Ga3PAsSb [P3m1], P3m1 order with 17% unlike pairs
functional: PBEsol
formation enthalpy: -0.22 eV per atom

HfSn2Te6 [C2/m, #12]
functional: r2SCAN+D3(BJ)
formation enthalpy: -0.39 eV per atom